Formula; Space group; Case; Method; Remark; E_ads(dissociated N2, adjacent fragments, r2SCAN) [eV]
W2Al; P-3m1; (01-11) surface; r²SCAN; on (01−11), next to Al and W; -2.81
tetragonal Ca4In2N(1 0 1) surface; I4_1/amd, No. 141; -; r²SCAN; on (101), next to Ca, In and N; -0.48
rhombohedral Li2Y2Zn15(0001) surface; R-3m, No. 166; -; r²SCAN; on the YZn3 side of (0001), next to Li, Y and Zn; -1.42
hexagonal Hf2Al3C4(0001) surface; P6_3/mmc, No. 194; -; r²SCAN; on the Al side of (0001), next to Al, C and Hf; -0.27